First-principles data

crystal & symmetry & theory & result \\
\hline
cubic HfMn$_4$In intermetallic & F-43m & DFT (r2SCAN) & nearest-neighbour Mn–Mn distance 2.56 Å; nearest-neighbour Hf–Mn distance 3.02 Å; nearest-neighbour Mn–In distance 3.02 Å \\
hexagonal calcium platinum aluminum germanide Ca$_3$PtAl$_3$Ge$_2$ & P-62m & DFT (r2SCAN) & nearest-neighbour Pt–Al distance 2.70 Å; nearest-neighbour Al–Ge distance 2.75 Å; nearest-neighbour Ca–Pt distance 2.96 Å \\
orthorhombic LaCoGa$_4$ intermetallic & Cmcm & DFT (r2SCAN) & nearest-neighbour Co–Ga distance 2.31 Å; nearest-neighbour Ga–Ga distance 2.55 Å; nearest-neighbour La–Ga distance 3.12 Å \\
monoclinic lanthanum platinum silicide La$_3$Pt$_7$Si$_4$ & C2/m & DFT (r2SCAN) & nearest-neighbour Pt–Si distance 2.44 Å; nearest-neighbour La–Pt distance 2.99 Å; nearest-neighbour La–Si distance 3.07 Å \\